near-interface N vacancy in SiO₂/Si₃N₄, 5.8 Å from interface 1 in a-Si₃N₄, coordinated by 3 Si by HSE06 (remark: one site in one model) => net magnetic moment (spin only) in charge state 0 1 μB, closest Si–Si distance across the vacancy at charge 0 2.39 Å, max. Hirshfeld spin per atom (Si, q = 0) 0.60 μB
a-InGaZnO₄, O atom (of a hydroxyl; neighbours Ga at 1.95 Å (which has 5 O), Zn at 2.03 Å (5 O), In at 2.26 Å (5 O); H at 1.009 Å; 1.01 Å from the defect) at an O vacancy holding two H (charge +2; as one H on metal and a hydroxyl; the missing O was bonded to 2 In, 1 Ga and 1 Zn; nearest metals Ga at 2.0 Å, In at 2.2 Å, Zn at 2.5 Å, In at 2.5 Å and Zn at 3.2 Å) by LAK on r²SCAN geometries (remark: such values missed their lab check; a learned potential made the glass) => ¹⁷O C_Q -4.25 MHz, quadrupole asymmetry parameter η 0.36
bare Mo(110), reaction OMe* → O* + CH3* (ligand's decomposition on a metal; following MeOH → OMe* + H), 1.12 nm² cell by r²SCAN+rVV10 (remark: a structure isn't fully relaxed) => Bader net atomic charge on the reacting C atom, transition state -0.01 e, Bader net atomic charge on the reacting O atom, transition state -1.06 e
gaseous (CF3)2C=CH2, name: hexafluoroisobutene by CCSD(T)//ωB97X-D3(BJ) (remark: not checked against measurements) => vertical electron detachment energy of the anion 0.78 eV
freestanding Hf₀.₅Zr₀.₅O₂ membrane with (001) faces and 6 cation layers, derived from the monoclinic P21/c polymorph, hafnium and zirconium occupying alternate planes, 1 HCl added to each face of the 27 Å² cell by one-shot HSE06 on r²SCAN+rVV10 orbitals and geometries (remark: this method missed its lab check; sensitive to the arrangement of H; the k-mesh can miss a band edge) => ionisation energy I from bulk E_v at the face with higher E_vac 8.86 eV, ionization energy from the bulk VBM at the surface with the lower vacuum level 8.19 eV
W (110), bare, reaction MoOF4 → MoOF3* + F* at a full inhibitor layer of acetic acid (bound by AcOH → C2H3O2* + ½ H2; 7.4 per nm²), 1.48 nm² slab cell, gas phase at 10 Pa by transition-state theory on optB88-vdW//r²SCAN+rVV10 (remark: not checked against measurements; an unconfirmed saddle; each molecule is taken to wait as the bound ion; its electronic state is in doubt; the adsorbed precursor is ionized, so this holds only at about one per cell; the inhibitors move aside, over an unknown barrier; the product can fall back, so it assumes a further step that takes 1 s; the top may be a constrained point on the way into the layer; with estimated vibrations) => log10 of the site-normalised net rate (s⁻¹) at 250 °C, parallel reactions not considered -11.6, log10 of the site-normalised net rate (s⁻¹) at 400 °C, parallel reactions not considered -9.6, log10 of the site-normalised net rate (s⁻¹) at 550 °C, parallel reactions not considered -10.2
SiO₂ (amorphous, dried, strained and exposed Si, free OH: 1.4/nm²), O atom (bonded to H and C, and to Si of the surface) of intact adsorbed iPrOH, surface concentration Γ = 0.69 nm⁻² by HSE06 ΔSCF on r²SCAN+rVV10 geometries (remark: not checked against measurements; one small patch, and a learned potential made the glass; the surface is metastable, as it has a lower form; at best metastable, as a reacted form is lower) => core-level O 1s binding-energy shift (relative to O bonded to H and C in gaseous iPrOH) 2.58 eV
anatase-type TiO₂ with Ti-site co-doping by 1 In and 1 Sb per 8 formula units, minimum-energy configuration among those examined, symmetry P1, at zero applied stress, ideal anatase axes ordered a ≤ b by PBEsol (remark: not checked against measurements) => a 3.810 Å, lattice parameter b 3.829 Å, cell length c 9.879 Å, volume per formula unit 36.02 Å^3, largest deviation of α, β or γ from 90° 0.1 deg
GaN, point defect Rhᵢ, M_tot = 2 μ_B at q = +1, M_tot = 1 μ_B at q = 0 by DD-r²SCAN (remark: one vibration describes it poorly; from an extrapolated curve; such barriers missed their lab check, and real ones can be far lower) => classical barrier to hole trapping by the defect in charge state 0, from configuration-coordinate curves 1.79 eV
rutile TiO₂, point defect V_Ti, charge -1, spin 1/2, about C1 symmetry, nucleus: Ti with 6 O at 1.77 to 2.14 Å, 2.88 Å from the atom with the most spin by HSE06 (remark: this charge is never the stable one; the state is in doubt) => N_d↑ − N_d↓ in the atom's PAW sphere -0.002 electrons
an isolated pair of neutral Sr and Ru atoms, lowest electronic state found, head-on collision, by centre-of-mass energy by scalar-relativistic PBE0 (remark: not checked against measurements) => minimum interatomic separation R_min in a collision at 1000 eV 0.660 Å, minimum interatomic separation R_min in a collision at 3000 eV 0.4696 Å
gaseous Mo(OH)2⁻, anion of: dihydroxomolybdenum by ωB97M-V//ωB97X-D3(BJ) => ground-state multiplicity 4
pristine TiN(100), tricarbonyl(2,3-dimethylbutadiene)ruthenium adsorbed on a full inhibitor layer of aniline (bound by aniline → C6H6N* + ½ H2; 4.5 per nm²), less one molecule per cell,, 1.78 nm² slab cell, gas phase at 10 Pa by transition-state theory on rev-vdW-DF2//r²SCAN+rVV10 (remark: not checked against measurements; with estimated vibrations) => log10 θ_eq of the intact molecule at 250 °C, neglecting reactions -13.0
elementary step CH₃NC(CH₃)N* + * → CH₃C(N)NCH₂* + H* on Cu(111) by harmonic transition-state theory on rev-vdW-DF2 (remark: this method missed its lab check on barriers) => decadic logarithm of the forward rate coefficient in s⁻¹ at 200 °C 0.9, decadic logarithm of the forward rate coefficient in s⁻¹ at 300 °C 2.9, decadic logarithm of the forward rate coefficient in s⁻¹ at 400 °C 4.3, log₁₀(k_−1/s⁻¹), reverse step, per site with θ = 1 for each reacting adsorbate, T = 300 °C 8.8
electron-induced ion-pair dissociation of gaseous RuH(CO) into CO⁺ and RuH⁻ by ωB97M-V//ωB97X-D3(BJ) (remark: not checked against measurements; spin-contaminated) => 0 K thermochemical threshold energy 15.52 eV
gaseous HfOCl, name: chlorooxohafnium by binary-encounter-Bethe (BEB) theory on Hartree-Fock orbitals with an ωB97M-V threshold (remark: not checked against measurements; Hartree-Fock's electronic state may differ from DFT's) => total electron impact ionisation cross-section at 50 eV 8.46 Å², total electron impact ionisation cross-section at 70 eV 8.87 Å², total electron impact ionisation cross-section at 100 eV 8.61 Å², total electron impact ionisation cross-section at 200 eV 6.86 Å², total electron impact ionisation cross-section at 500 eV 4.06 Å², total electron impact ionisation cross-section at 1000 eV 2.47 Å²